Calculated properties

formula, symmetry, system, functional, calculated band gap Eg [eV]
VMoRu6, Amm2, -, DFT (LDA), 0.0
Ag4Al3Cu, P2/m, "(110) face, 4.9-Å-thick slab", N12, 0.0
CoCu2Pt, I4/mmm, -, MS-B86bl, 0.0
CoSbSc4, C2/c, -, hybrid DFT (HSE06), 0.0